First-principles data

At the PET-OMAD-S (machine-learned potential) level, AlGaSSe2 (Cm) (Cm order with 71% unlike pairs) shows a volume of 24 Å³ per atom.

According to HSE06, wurtzite-derived Mg2PN3 (uniaxially strained by +2.4% along [010], zero transverse strain) has a computed smallest direct gap of 5.715 eV, an energy relative to the unstrained cell of 5.466 meV/atom and a uniaxial stress, positive in tension of 6.931 GPa.

At the PET-OMat-S+D3(BJ) (machine-learned potential) level, tetragonal AlNaSe2 (#122) (remark: doubtful: it relaxed to a cell whose proportions differ from the given one's by over 8%) shows a formation energy of -1.0 eV per atom.

At the rVV10 level, monoclinic C7H3F2P (#11) (remark: doubtful) shows a hole mass (harmonic mean over directions) of 3.916 m_e.

At the HSE06 level, monoclinic PbHgMg4Se4Te2 (#8) (biaxial ε_∥ = +3%, (010) plane) shows a computed band gap of 1.6 eV.

At the PBEsol+D3(BJ) level, tetragonal AuCsBr2I (#139) (remark: doubtful: this method may have relaxed the cell to another structure than the given one) shows a lowest optical phonon at the zone centre (negative if imaginary) of -85.02 cm⁻¹.

At the PET-OMat-S (machine-learned potential) level, rhombohedral Cu4BeS5 (#160) shows a volume of 17 Å³ per atom.

At the PET-OMat-S (machine-learned potential) level, hexagonal AgZr3Hf3Sb2 (#189) shows a lowest optical phonon at the zone centre (negative if imaginary) of 82.96 cm⁻¹.